Simulation summary

Calculations on GaBP2 (Cm) with PET-OMAD-S (machine-learned potential) yield an incompressibility of 113 GPa.